First-principles data

Formula & Space group & System & Functional & Calculated electronic band gap [eV] \\
\hline
NbRhIr2 & P4/mmm & - & hybrid DFT (HSE06) & 0.00 \\
PtPdTi$_{6}$ & Pm$\bar{3}$, #200 & - & OFR2 & 0.00 \\
BaPdBiO6 & P312 & - & rev-vdW-DF2 & 0.00 \\
Rh$_{2}$ZrSc & Fm$\bar{3}$m, #225 & - & mBEEF & 0.00 \\
Sn$_{4}$CuPd$_{2}$ & R$\bar{3}$m, #166 & -0.8% isotropic strain within the (10$\bar{1}$0) plane & HSE12 & 0.00 \\
ZnAl2GeN4 & Pm & - & r²SCANh & 2.85 \\
ordered AgIn$_{0.5}$Ga$_{0.5}$S$_{0.5}$Se$_{1.5}$ & P1, #1 & - & hybrid DFT (HSE06) & 1.33 \\
Ga$_{3}$AsP$_{2}$ & Cmc2$_{1}$, #36 & - & B3LYP & 2.20 \\
AlSc2Ga2N5 & R-3m & - & GW (G0W0@r²SCAN) & 1.83 \\
GaPSe$_{4}$ & P$\bar{4}$2c, #112 & at p = 1 GPa & HSEsol+SOC & 2.22 \\
AlGa$_{2}$PAs$_{2}$ & P3m1, #156 & - & evGW0@r²SCAN & 1.82 \\
ordered W$_{2}$Si$_{0.25}$Ge$_{0.75}$ & P422, #89 & - & DFT (PBEsol) & 0.00 \\